Simulation summary

When ordered In0.5Al0.5GaO3 in R3 is calculated with PBEsol+D3(BJ) (remark: doubtful: it includes the strain energy of another functional's geometry), the mixing energy relative to InAl3O6 and InGa3O6 in the R3 structure is 5.907 meV/atom.